Simulation summary

LiPdPt6 (No. 225) / r2SCAN / Fermi-level DOS including spin-orbit effects: 1.03 per eV per atom
Ba2YTaS6 (No. 166) / r²SCAN+rVV10 shifted to the HSE06 gap / long-wavelength limit of the optical refractive index n_∞: 2.76 / high-frequency dielectric constant: 7.61 / real refractive index (589 nm): 3.57 / static electronic birefringence: 0.010 / Δn at 589 nm: 0.128 / E_onset (direct absorption, α = 1/μm): 1.44 eV
HfP2S8 (No. 118) / r²SCAN+rVV10 / c-axis hole effective mass: 0.63 m_0
InAlN2 (No. 122) / r2SCAN / average net Bader charge per In atom: 1.52 e / average net Bader charge per Al atom: 2.48 e / average net Bader charge per N atom: -2.00 e